Computed values

crystal, space group, method, result, measured
SrPtGe, "Pnma, no. 62", DFT (r2SCAN), density 9.12 g/cm^3; energy relative to competing phases 142 meV/atom; cohesive energy per atom 4.64 eV atom⁻¹; total DOS at the Fermi energy 0.49 per eV per atom, -
CdBi₂, "P3̄m1, no. 164", r2SCAN+rVV10, density 9.59 g/cm^3; energy relative to competing phases 89 meV/atom; cohesive energy per atom 2.03 eV atom⁻¹; total DOS at the Fermi energy 0.42 per eV per atom, -
W₂Fe₂₁C₆, "Fm3̄m, no. 225", DFT (r2SCAN), density 9.24 g/cm^3; energy relative to competing phases 162 meV/atom; cohesive energy per atom 5.37 eV atom⁻¹; total DOS at the Fermi energy 0.58 per eV per atom, -
GeS, "Cmcm, no. 63", r2SCAN+rVV10, density 4.33 g/cm^3; energy relative to competing phases 88 meV/atom; cohesive energy per atom 3.78 eV atom⁻¹, GeS (Pnma): cohesive energy = 3.71 eV per atom (heats of formation); GeS (amorphous): density = 3.31 g/cm³ (freshly precipitated powder)